Calculated properties

[r2SCAN+rVV10] initially bare (100)-oriented MgO after a surface uptake of 2.8 × 10¹⁴ HCl/cm², A = 1.41 nm² per surface cell (remark: a rebuilt layer, which a real surface needn't reach; from a provisional projection): mean ICOHP per H–O bond, added H with 1 O neighbours = -9.36 eV, ICOBI_avg (H–O) for added H with 1 H–O bonds = 0.75
[vdW-DF2] SOCl2 adsorbed on the clean Ru(0001) surface, coverage 0.99 per nm², reacted: split into SO (on Ru) and 2 × Cl (on Ru), 2 S-Cl bonds opened: shortest adsorbate–surface S–Ru distance = 2.40 Å
[r2SCAN+rVV10] amorphous HfO2 with 6.7 OH/nm², reaction [C6H6N]* + Hf(OtBu)4 → OtBu* + [C6H6N]Hf(OtBu)3 (Hf(OtBu)4 = tetrakis(tert-butoxo)hafnium) at a full inhibitor layer of aniline (bound by aniline + OH* → C6H6N* + H2O; 4.2 per nm²), less one molecule per cell,, slab cell with a surface area of 1.19 nm² (remark: not checked against measurements; one patch of a glass that a learned potential made): ΔE_rxn (separated reactants → adsorbed products) = 0.58 eV, reaction energy from the separated reactants to the separated products = 0.18 eV
[r2SCAN+rVV10] zb-Al0.67Sc0.33N:Ga with Ga on 25% of cation sites, fully relaxed, single Al20Sc16Ga12N48 SQS (remark: not checked against measurements): energy relative to the wurtzite phase = 85.7 meV per formula unit
[rev-vdW-DF2] CCHCHC(C)CHC adsorbate on Rh(211): q_Bader(ads) = -0.93 e, ΔΦ (after minus before adsorption) at one adsorbate per 1.07 nm² = -0.61 eV, largest harmonic frequency of the adsorbed species = 3070 cm^-1
[LAK on r2SCAN geometries] amorphous mixed oxide of indium, gallium and zinc in the atomic proportions 4:2:3, In atom (bonded to 6 O at 2.10 to 2.39 Å), quenched structure 1, no defects (remark: such values missed their lab check, which had only other elements; a learned potential made the glass): ¹¹⁵In quadrupole coupling C_Q (eQV_zz/h) = -222 MHz
[PBE0-D3(BJ) on r2SCAN+rVV10 geometries] vitreous InGaZnO4, reaction Zn-O + H2O → Zn-OH + H-O of one molecule with one Zn-O bond, for one 1.89 Å bond chosen as representative, with 4 O around the Zn under attack and 2 Ga plus 1 Zn around the leaving O, at 114° and 128° to the bond (remark: the same calculation in r2SCAN+rVV10 missed its lab check on reaction energies; a learned potential made the glass; other bonds change too; the search is unsure in glasses with a metal; the attacked bond doesn't fully break): E(product) − E(empty glass) − E(free molecule) = 0.16 eV
[PBE0-D3(BJ) on r2SCAN+rVV10 geometries] vitreous AlN, one Kr atom, min.-energy site, 1 cell, d(center–nearest atom) = 2.15 Å in pristine glass, min. contact d(Kr···N) = 2.49 Å (remark: not checked against measurements; a learned potential made the glass): solution energy E_sol (gas-phase reference, negative = bound) = 4.31 eV
[rev-vdW-DF2] Al/Rh-terminated RhAl(110) with H at the transition state for inward diffusion, between the most stable absorbed states of H at depths ≤ 2.15 Å and 2.15–4.3 Å, at 1.3 atoms/nm²: smaller of the two hydrogen normal-mode frequencies transverse to the reaction path with the host immobilized = 1445 cm^-1, wavenumber ν̃ of the higher of two localised H modes across the path in a static lattice = 1488 cm^-1
[r2SCAN+rVV10] Ti(OiPr)4 adsorbed on bare Ge(100), with buckled dimers (p(2×2)), molecular adsorption, coverage 0.39 nm⁻²: total Bader charge summed over the adsorbate atoms, net of nuclear charge = -0.02 e, vacuum level shift ΔE_vac due to adsorption = -0.64 eV
[ωB97M(2)//PBE0-D3(BJ)] gas-phase reaction Sc(OiPr)3 → Sc(OiPr)2 + OiPr (remark: not checked against measurements): bond dissociation enthalpy (BDE) at 298 K = 475.7 kJ mol⁻¹
[r2SCAN+rVV10] short-circuited Mo(110)/HfO2(001)/Mo(110) capacitor with a polar Pca2_1 film, 8-cation-plane slab, molybdenum in the bcc structure strained in plane to fit the ferroelectric, abrupt interfaces, no domain walls, polarization taken relative to the cubic CaF2-type phase (remark: not checked against measurements): second in-plane principal strain ε2 of the electrode lattice-matched to the film (tension positive) = 0.3 %, max. principal electrode strain for lattice matching to the film (tensile > 0) = 2.1 %